Computed values

We ran HSE06-D3(BJ)//r2SCAN+rVV10 on a neutral Bi atom on Si's site in clean Si(001)-2×1, strained by +1.5% in its plane (2.44 nm² cell) (remark: r2SCAN+rVV10 missed its lab check; its electronic state is in doubt; the reference's carrier lies at the surface, so it depends on that one's depth) and found that its E(top layer) − E(layer 9) is -2.01 eV, its layer-9-to-layer-2 segregation energy, negative values favour segregation is -0.56 eV, its E_seg(9→3), inter-row site, negative = favourable is -0.44 eV, its ΔE_seg (L9 → L3, sub-dimer-row site), <0 favourable is -0.04 eV, its ΔE(9→4) between dimer rows, negative when favorable is -0.40 eV and its fourth-layer segregation energy under a dimer row, referenced to the ninth layer, negative if favourable is -0.22 eV.
When a neutral N atom on Si's site in clean Si(001)-2×1, calculated in a cell of four dimers (1.18 nm² cell) is calculated with r2SCAN+rVV10 (remark: this method missed its lab check; includes a rearrangement of the surface), the E(top layer) − E(layer 9) is -2.38 eV, the E_seg(9→3), inter-row site, negative = favourable is 0.16 eV, the ΔE_seg (L9 → L3, sub-dimer-row site), <0 favourable is -1.46 eV, the ΔE(9→4) between dimer rows, negative when favorable is -0.03 eV, the fourth-layer segregation energy under a dimer row, referenced to the ninth layer, negative if favourable is -1.62 eV and the segregation energy from the ninth to the sixth atomic layer, negative if favourable is 0.00 eV.
We ran HSE06-D3(BJ)//r2SCAN+rVV10 on a neutral Sb atom on Si's site in clean Si(001)-2×1 at an in-plane strain of −3.0% (cell cross-section 2.22 nm² parallel to the surface) (remark: r2SCAN+rVV10 missed its lab check; its electronic state is in doubt; may include the trapping of the dopant's carrier) and found that its E(top layer) − E(layer 9) is -1.77 eV, its layer-9-to-layer-2 segregation energy, negative values favour segregation is -0.61 eV, its E_seg(9→3), inter-row site, negative = favourable is -0.34 eV, its ΔE_seg (L9 → L3, sub-dimer-row site), <0 favourable is -0.29 eV, its ΔE(9→4) between dimer rows, negative when favorable is -0.32 eV and its fourth-layer segregation energy under a dimer row, referenced to the ninth layer, negative if favourable is -0.18 eV.
When a neutral Pb atom on Si's site in bromine-terminated Si(001)-2×1 surface (cell cross-section 2.36 nm² parallel to the surface) is calculated with r2SCAN+rVV10 (remark: this method missed its lab check), the E(top layer) − E(layer 9) is -0.29 eV, the layer-9-to-layer-2 segregation energy, negative values favour segregation is -0.20 eV, the E_seg(9→3), inter-row site, negative = favourable is -0.25 eV, the ΔE_seg (L9 → L3, sub-dimer-row site), <0 favourable is 0.04 eV, the ΔE(9→4) between dimer rows, negative when favorable is -0.24 eV and the fourth-layer segregation energy under a dimer row, referenced to the ninth layer, negative if favourable is 0.16 eV.